Within BEEF-vdW against the same mixture relaxed again, Be$_{16}$BC$_{7}$ in No. 225 (compare: mixture) is found to have a BEEF-vdW decomposition energy ΔE$_{d}$ (compound minus competing-phase mixture) of 36 meV per atom.
Bi$_{2}$Ge$_{4}$Se$_{7}$ in No. 8 (compare: mixture) was studied in BEEF-vdW against the same mixture (remark: relaxed again to a volume 9% larger than its try's), where its BEEF-vdW decomposition energy ΔE$_{d}$ (compound minus competing-phase mixture) equals 17 meV per atom.
Mg$_{2}$HfN$_{2}$ in No. 164 (compare: mixture) was studied in BEEF-vdW against the same mixture relaxed again, where its BEEF-vdW decomposition energy ΔE$_{d}$ (compound minus competing-phase mixture) equals 99 meV per atom.
Zr$_{2}$AlN MAX phase (compare: mixture) was studied in BEEF-vdW against the same mixture relaxed again, where its BEEF-vdW decomposition energy ΔE$_{d}$ (compound minus competing-phase mixture) equals 40 meV per atom.
Within BEEF-vdW against the same mixture, LiSr$_{2}$Ge$_{6}$ in No. 38 (compare: mixture) is found to have a BEEF-vdW decomposition energy ΔE$_{d}$ (compound minus competing-phase mixture) of 137 meV per atom.
DyCu2In in Fm-3m (compare: mixture) was studied in BEEF-vdW against the same mixture, where its BEEF-vdW decomposition energy ΔE$_{d}$ (compound minus competing-phase mixture) equals 1 meV per atom.
Within BEEF-vdW against the same mixture relaxed again, Ca$_{5}$Sm$_{2}$Rh in No. 166 (compare: mixture) is found to have a BEEF-vdW decomposition energy ΔE$_{d}$ (compound minus competing-phase mixture) of 48 meV per atom.
Within BEEF-vdW against the same mixture relaxed again, Ni$_{3}$SiH in No. 167 (compare: mixture) is found to have a BEEF-vdW decomposition energy ΔE$_{d}$ (compound minus competing-phase mixture) of 83 meV per atom.
BaTaO3 in Pm-3m (compare: mixture) was studied in BEEF-vdW against the same mixture relaxed again, where its BEEF-vdW decomposition energy ΔE$_{d}$ (compound minus competing-phase mixture) equals 60 meV per atom.
Within BEEF-vdW against the same mixture relaxed again, HfTi$_{2}$B$_{6}$ in No. 166 (compare: mixture) is found to have a BEEF-vdW decomposition energy ΔE$_{d}$ (compound minus competing-phase mixture) of 26 meV per atom.